{"compound": "hexagonal As1 C2 Si1 V4", "space_group": "P-6m2, No. 187", "method": "r2SCAN meta-GGA", "mean Bader charge (V) [e]": 1.30, "mean Bader charge (Si) [e]": -0.78, "mean Bader charge (C) [e]": -1.75, "mean Bader charge (As) [e]": -0.92}